DFT results

IrF$_6$* → IrF$_5$* + F* on Ir(211) already carrying 7.3 × 10¹⁴ NH/cm², 1.09 nm² of surface per periodic cell / optB88-vdW//rev-vdW-DF2 (remark: the same calculation in rev-vdW-DF2 missed its lab check on clean surfaces' barriers; the layer rearranges into a higher form than its reference, and a lower one may exist) / transition-state energy relative to the gas-phase reactant: -2.55 eV
decomposition of adsorbed Mo(CH$_2$CHCH$_2$)$_4$ to adsorbed Mo(CH$_2$CHCH$_2$)$_3$ and adsorbed CH$_2$CHCH$_2$ on Mo(110) with 11.4 preadsorbed H atoms per nm², 1.75 nm² of surface per periodic cell / rev-vdW-DF2 (remark: this method missed its lab check on clean surfaces' barriers; any barrier to entering the layer is left out) / transition-state energy relative to the gas-phase reactant: -0.42 eV